DFT results

[r2SCAN+rVV10 on rescaled r2SCAN geometries] Ni2Si (dinickel silicide) in No. 62, Ar interstitial (Ar_i), most stable site, Ar taken from Ar gas (remark: not checked against measurements; the whole cell distorts with the interstitial, so it may depend much on the cell's size; the small cell strains the interstitial, raising its energy): E_sol (no ZPE) = 11.17 eV, solution energy E_sol with r²SCAN ZPE = 11.20 eV
[r2SCAN+rVV10 with HSE06 band edges] Ge4Se3S in No. 2, H dopant on a S site (H_S), an ordered alloy (remark: this method missed its lab check): transition level ε(1+/1−) measured from the VBM = 0.74 eV, transition level ε(1+/1−) measured down from the CBM = 0.71 eV
[r2SCAN] amorphous In-Ga-O with In:Ga = 1:2, O atom (bonded to 2 In and 1 Ga; 3.13 Å from the defect) at interstitial H (charge -1; as H on metal; nearest metals In at 1.9 Å, In at 2.0 Å, Ga at 3.2 Å, Ga at 3.2 Å and In at 3.5 Å) (remark: such values missed their lab check; a learned potential made the glass; usually not the lowest form at this charge; includes a lasting rearrangement of the glass): C_Q(¹⁷O) = 5.67 MHz, quadrupolar asymmetry parameter ηQ = 0.49
[PBEsol ΔSCF on r2SCAN+rVV10 geometries] fluorinated anatase TiO2(101), with 5.2 terminal F and 5.2 bridging F per nm², C atom (bonded to H, O and 2 C) of intact adsorbed iPrOH, coverage 0.86 per nm² (remark: not checked against measurements): core-level C 1s binding-energy shift relative to C bonded to H, O and 2 C in gaseous iPrOH = 0.45 eV
[RPBE] Cu grain-boundary diffusion in fcc Rh along the Σ5 (210)[001] symmetric tilt boundary (remark: the same calculation in r2SCAN missed its lab check): activation energy for migration of the Cu–vacancy pair on Rh sites along [001] = 1.00 eV, activation energy for migration of the Cu–vacancy pair on Rh sites along [1-20] = 1.29 eV, activation energy for migration of the Cu interstitial or interstitialcy along [001] = 1.20 eV, activation energy for migration of the Cu interstitial or interstitialcy along [1-20] = 1.58 eV
[HSE06+D3(BJ)] W on Hf's site near the interface of amorphous HfO2 on monolayer WS2, 2.2 Å into the amorphous HfO2 from interface 1, at a site bonded to 7 O, Fermi level at the VBM of monolayer WS2, against bcc W and hcp Hf (remark: one site in one model; not converged with the cell's size; its depth differs with its charge; a hybrid's energy for a metal is a doubtful reference; not checked against measurements): formation energy (q = +2) = 2.27 eV, formation energy (q = +1) = 4.03 eV
[r2SCAN on HSE06 geometries] sapphire (aluminum(III) oxide), Ni interstitial (Ni_i), charge +3, spin 1/2, about Ci symmetry, nucleus: O with 4 Al at 1.84 to 1.99 Å, 4.63 Å from the atom with the most spin, mean of 2 alike (remark: in a test radical the isotropic part was over 25% off the all-electron value): ¹⁷O hyperfine coupling (Axx + Ayy + Azz)/3 = -2.14 MHz, anisotropic ¹⁷O hyperfine coupling constant b (A∥ = a + 2b) = -0.92 MHz
[r2SCAN+rVV10//rev-vdW-DF2] reaction Al(N(CH3)2)Cl2* → AlCl2* + N(CH3)2* on Al/Cu-terminated θ-CuAl2(101) (remark: the same calculation in rev-vdW-DF2 missed its lab check): transition-state energy relative to the adsorbed reactant = 0.64 eV, transition-state energy referenced to the vapor-phase reactant = -1.77 eV
[BEEF-vdW on rev-vdW-DF2 geometries] unmodified nickel (111), ordered monolayer of the carboxylic acid C13H26O2 (R-COOH → RCOO* + ½ H2, R = dodecyl) (remark: this kind of calculation missed its lab check): SAM packing density with the lowest energy per adsorbate (3.85 vs 4.81 vs 5.5) = 3.85 molecules/nm²
[r2SCAN ΔSCF on r2SCAN+rVV10 geometries] bare monoclinic HfO2(-111), Cl atom (bonded to 2 Hf of the surface) of reacted GeCl4 (split into Cl3Ge (on Hf and O) and Cl (on Hf)), coverage 0.76 per nm² (remark: its lab check passed, but had no case like this; other products may be lower): Cl 2p3/2 binding energy (referenced to the vacuum level of the adsorbate-free surface, calibrated to one measured line) = 203.51 eV
[PBEsol on HSE06 geometries] β-trisilicon tetranitride, Ir dopant on a Si site (Ir_Si), charge -2, spin 1/2, about C1 symmetry, nucleus: Si with 4 N at 1.64 to 1.76 Å, 3.14 Å from the atom with the most spin (remark: the ground state is unsure): site spin magnetisation (Voronoi-cell integration) = 0.009 electrons
[transition-state theory on rev-vdW-DF2//r2SCAN+rVV10] otherwise H-covered Si(110), reaction SnH3* + H* → SnH2* + H2(g) (elimination from an adsorbed fragment; the group's H leaves with the other site's H) at two bonded surface atoms (Si-SnH3 and Si-H), 1.25 nm² cell (remark: not checked against measurements): log₁₀(k/s⁻¹) for barrier crossing at 400 °C = 0.8, log₁₀(k/s⁻¹) for barrier crossing at 600 °C = 3.7, log₁₀(k/s⁻¹) for barrier crossing at 800 °C = 5.5, log₁₀(k/s⁻¹) for barrier crossing at 1000 °C = 6.8